First-principles data

Q: What does BEEF-vdW give for the Fe-Co-Pd compound Fe4Co3Pd [I4/mmm, #139]?
A: The magnetic moment is 2.04 μ_B/atom.

Q: What does DFT-LDA give for the molybdenum cobalt silicide MoCo3Si2 [P4/mmm, #123]?
A: The magnetic moment is 0.00 μ_B/atom.

Task: estimate the rev-vdW-DF2 result for Mo3VS8 [P-6m2].
Answer: magnetic moment 0.06 μ_B/atom

Q: What does r2SCAN meta-GGA give for the iron nickel zinc carbide Fe2NiZnC [P4/mmm, #123] (parallel spins)?
A: The magnetic moment is 0.97 μ_B/atom.

Q: What does MN15-L give for Co7In [Fm-3m]?
A: The magnetic moment is 1.58 μ_B/atom.

Task: estimate the r2SCAN meta-GGA result for the Mn-Co-Ni compound MnCoNi14 [Amm2, #38].
Answer: magnetic moment 0.98 μ_B/atom

Task: estimate the r2SCAN meta-GGA result for Fe2 La2 O3 S2 [I4/mmm, #139] (ferromagnetic (101) sheets with alternating magnetization).
Answer: magnetic moment 0.00 μ_B/atom

Task: estimate the r2SCAN meta-GGA result for V5Ge3 [P63/mcm] (+2% uniaxial strain along [1-100], other dimensions held) (remark: doubtful).
Answer: magnetic moment 0.31 μ_B/atom

Q: What does HSE06 hybrid DFT give for the Pt-Co compound Pt7Co [I4/mmm, #139] (keeping the Rh7Co lattice)?
A: The magnetic moment is 0.00 μ_B/atom.

Task: estimate the r2SCAN meta-GGA result for the U-Pt-Sn compound UPtSn [P-62m, #189].
Answer: magnetic moment 1.02 μ_B/atom

Q: What does N12 give for Rh7Ni5 [Pmm2]?
A: The magnetic moment is 0.28 μ_B/atom.

Q: What does r2SCAN meta-GGA give for the Co-Pt compound CoPt5 [C2/m, #12]?
A: The magnetic moment is 0.63 μ_B/atom.